{"compound": "C1 Si1(110) slab", "space_group": "F-43m", "system": "Si atom 0.23 Å beneath the outermost atom of a relaxed 1×1 slab, Si–C-terminated on both sides, thickness 18.5 Å, interlayer spacing 1.54 Å at the cleavage plane", "method": "DFT (r2SCAN)", "outward relaxation relative to the bulk-terminated position [Å]": -0.24, "lateral atomic relaxation from the bulk-truncated position [Å]": 0.21, "Bader charge [e]": 2.63, "minimum Si-C distance [Å]": 1.771}